DFT results

Task: estimate the PET-MAD-S 1.6+D3(BJ) (machine-learned potential) result for Cs3ClBr2 (P-3m1, No. 164).
Answer: ΔHf -2.23 eV atom⁻¹

Q: What does r²SCAN give for the (110) surface plane of CaRhN (P4/mmm, No. 123) (film thickness 12.6 Å)?
A: The ⟨dNN⟩ is 2.083 Å, the vertical distance between the film's topmost and bottommost nuclei is 10.11 Å and the separation of the closest pair of atoms is 1.872 Å.